First-principles data

- Sn–V_O–Nb complex (threefold O site) in polar-phase HfO2 for Δμ(O) = −2 eV: VASP (PBEsol, Makov-Payne) thermal ionization energy of the first trapped electron 2.82 eV, optical depth of the first trapped electron 3.96 eV, binding energy E_b -0.137 eV